DFT results

Compound & Symmetry & Theory & Result \\
\hline
Nb3W2Mo2 & P-1 & DFT-r2SCAN & average Bader charge of Nb 0.44 e; average Bader charge of W -0.44 e; average Bader charge of Mo -0.22 e \\
As1 Bi1 O1 Ru1 & P4/nmm & DFT-r2SCAN & average atomic basin volume of ruthenium from Bader analysis 17.4 Å³; average atomic basin volume of bismuth from Bader analysis 19.6 Å³; average atomic basin volume of arsenic from Bader analysis 20.4 Å³; average atomic basin volume of oxygen from Bader analysis 13.0 Å³ \\